{"formula": "Si(100)-(2×1), with one OH and one H on each dimer, and every OH on the same side of the row", "case": "etch step (*Si)2(*SiH)Si(OH) + H2O(g) → (*Si)(*SiH)Si(OH)2 + *SiH (H2O breaking the Si-Si back bond), 1.18 nm² cell", "xc": "transition-state theory on ωB97M-V//r2SCAN+rVV10", "remark": "r2SCAN+rVV10 missed its lab check on barriers", "log10(rate/s⁻¹) per free site, from the gas at 1 Torr and 25 °C": -15.1, "log10(rate/s⁻¹) per free site, from the gas at 1 Torr and 250 °C": -7.8, "log10(rate/s⁻¹) per free site, from the gas at 1 Torr and 600 °C": -3.8, "log10 of the kinetic constant in s⁻¹ for the adsorbed molecule passing over the barrier at 25 °C": -14.0, "log10 of the kinetic constant in s⁻¹ for the adsorbed molecule passing over the barrier at 250 °C": -2.7, "log10 of the kinetic constant in s⁻¹ for the adsorbed molecule passing over the barrier at 600 °C": 3.3}
{"formula": "amorphous SiO2 with 4.1 OH per nm²", "case": "etch step (*O)3SiF + COF2(g) → (*O)2SiF2 + *OCOF (COF2 breaking the Si-O back bond), at the Si that starts bonded to F at 1.58, O at 1.60, O at 1.61 and O at 1.63 Å, whose 1.63 Å bond breaks, 1.45 nm² cell", "xc": "transition-state theory on HSE06-D3(BJ)//r2SCAN+rVV10 with a CCSD(T) cluster correction", "remark": "r2SCAN+rVV10 missed its lab check on barriers; one patch of a glass that a learned potential made; one site of one small amorphous model; the reference surface relaxed to a lower form; the surface is metastable, as it has a lower form", "log10(r/s⁻¹) for barrier crossing per vacant site from the gas at 1 Torr and 25 °C": -29.7, "log10(r/s⁻¹) for barrier crossing per vacant site from the gas at 1 Torr and 250 °C": -16.7, "log10(r/s⁻¹) for barrier crossing per vacant site from the gas at 1 Torr and 600 °C": -9.6, "log base 10 of the per-second reaction rate constant of the adsorbed species at 25 °C": -25.3, "log base 10 of the per-second reaction rate constant of the adsorbed species at 250 °C": -9.8, "log base 10 of the per-second reaction rate constant of the adsorbed species at 600 °C": -1.5}